Computed values

the reaction CH3CH2OH* + Cl* → CH3CH2O* + HCl* on Ir(111) precovered with 7.8 Cl per nm², 1.03 nm² cell by r²SCAN+rVV10//rev-vdW-DF2 (remark: the same calculation in rev-vdW-DF2 missed its lab check on clean surfaces' barriers; the layer rearranges into a higher form than its reference, and a lower one may exist; the barrier may be too high, as the path starts above the reactants' lowest state; the search may have missed a lower arrangement of the layer) → activation energy relative to the separately adsorbed reactants 1.66 eV, Ea,rev (from separately adsorbed products) 0.50 eV
reaction Ru(EtCp)2* + H* → Ru(EtCp)* + EtCpH* on Ru(10-15) precovered with 11.8 H per nm², 1.69 nm² cell, EtCpH: 1-ethylcyclopentadiene by RPBE//rev-vdW-DF2 (remark: an adsorbate's ring lies on the surface, and has nearly left its metal; an adsorbed state may be short-lived; the barrier may be too low, as DFT didn't follow the whole path; DFT didn't follow the whole path) → activation energy relative to the separately adsorbed reactants 1.13 eV
reaction Ni(CH2CHCH2)(Cp)* + H* → Ni(CH2CHCH2)* + CpH* on Al-terminated Ni2Al3(10-11) by r²SCAN+rVV10//rev-vdW-DF2 (remark: the same calculation in rev-vdW-DF2 missed its lab check; the path may rise further; only an estimate, as no saddle converged) → activation energy relative to the separately adsorbed reactants 0.49 eV
the reaction RhCl(PF3)2* + Al* → Rh(PF3)2* + AlCl* on Rh(100) by optB88-vdW//rev-vdW-DF2 (remark: the same calculation in rev-vdW-DF2 missed its lab check; a bond is so stretched that an adsorbate may be little more than its pieces; the barrier may be far too high, as the path may not begin at the reactant's lowest pose) → activation energy relative to the separately adsorbed reactants 0.42 eV
the reaction Mo(CH2CHCH2)Cp(CO)2* + H* → Mo(CH2CHCH2)(CO)2* + CpH* on Mo(110) precovered with 11.4 H per nm², 1.75 nm² cell by rev-vdW-DF2 (remark: this method missed its lab check on clean surfaces' barriers; an adsorbed state may be short-lived; the barrier may be too high, as the path starts above the reactants' lowest state; only an estimate, as no saddle converged) → activation energy relative to the separately adsorbed reactants 3.03 eV
reaction RuCp2* + H* → Ru(Cp)* + CpH* on Al-terminated RuAl(100) precovered with 16.1 H per nm², 1.61 nm² cell by r²SCAN+rVV10//rev-vdW-DF2 (remark: the same calculation in rev-vdW-DF2 missed its lab check on clean surfaces' barriers; the layer rearranges into a higher form than its reference, and a lower one may exist; DFT didn't follow the whole path) → activation energy relative to the separately adsorbed reactants 1.56 eV
surface reaction Hf(NH)I4* + H* ⟶ Hf(NH)I3* + HI* on the Hf/N-terminated HfN(100) slab by optB88-vdW//rev-vdW-DF2 (remark: the same calculation in rev-vdW-DF2 missed its lab check; a much lower path may exist; the path's real top is probably higher; only an estimate, as no saddle converged; a reactant or product has no intact minimum) → activation energy relative to the separately adsorbed reactants 2.25 eV